Calculated properties

Compound & Symmetry & System & Functional & Result \\
\hline
TiCuAl$_{5}$ & R3m & neutral interstitial O (O$_{i}$), 28-atom supercell & LDA & electronic density of states near the Fermi level (within about 0.4 eV) 0.543 states/eV per atom \\
Ti$_{3}$Pd$_{4}$ & R$\bar{3}$ & - & BLYP & electronic density of states near the Fermi level (within about 0.4 eV) 1.155 states/eV per atom \\
CaAg$_{3}$Ga$_{2}$ & P6/mmm & - & r²SCAN+D4 & electronic density of states near the Fermi level (within about 0.4 eV) 0.369 states/eV per atom \\
SrCa$_{2}$Zn$_{2}$ & P4/mbm & Cd on the Ca site (Cd$_{Ca}$), x_Cd = 12.5% & HSE06 & electronic density of states near the Fermi level (within about 0.4 eV) 0.606 states/eV per atom \\
Sc$_{3}$CoIn$_{3}$Ge$_{2}$ & P31m & As on the Ge site (As$_{Ge}$), substituted fraction x = 1/6 & r2SCAN & electronic density of states near the Fermi level (within about 0.4 eV) 0.485 states/eV per atom \\
HfCrAl$_{4}$ & Pmma & - & HSE06 & electronic density of states near the Fermi level (within about 0.4 eV) 0.382 states/eV per atom; spin polarization near the Fermi level -17.12 %; highest spin moment of any atom 2.796 μB \\
Y$_{3}$ScAl$_{4}$ & P4/mmm & Sn on the Al site (Sn$_{Al}$) (8-fold site), substituted fraction x = 1/16 & PBEsol & electronic density of states near the Fermi level (within about 0.4 eV) 0.544 states/eV per atom \\
BaFeCoP$_{2}$ & I$\bar{4}$m2 & neutral Co-on-Fe antisite (Co$_{Fe}$), 25-atom supercell & HISS & electronic density of states near the Fermi level (within about 0.4 eV) 0.301 states/eV per atom \\
CaCu5-type SrPt$_{5}$ & - & neutral Pt vacancy (V$_{Pt}$) (8-fold site), 36-atom supercell & HSE06 & electronic density of states near the Fermi level (within about 0.4 eV) 0.526 states/eV per atom \\
TiNiSi$_{4}$ & C2/m & neutral Ni-on-Si antisite (Ni$_{Si}$) (next to 1 Ni, 3 Si and 3 Ti), 36-atom supercell & HSE06 & electronic density of states near the Fermi level (within about 0.4 eV) 0.273 states/eV per atom \\
AgCu$_{2}$Al$_{4}$ & R$\bar{3}$m & neutral Ag vacancy (V$_{Ag}$), 28-atom supercell & vdW-DF-cx & electronic density of states near the Fermi level (within about 0.4 eV) 0.294 states/eV per atom \\
silver antimony telluride & P$\bar{3}$m1 & neutral Ag-on-Sb antisite (Ag$_{Sb}$) (site 1 of 2), 36-atom supercell & r²SCAN+SOC & electronic density of states near the Fermi level (within about 0.4 eV) 0.423 states/eV per atom \\